Calculated properties

| compound | space group | theory | D(E) averaged from about 0.2 eV below to about 0.2 eV above E_F [states/eV per atom] | mean magnitude of the group velocity on the Fermi surface [10⁵ m/s] |
|---|---|---|---|---|
| ZrPd2In | Fm-3m | revTPSS | 0.672 | 3.895 |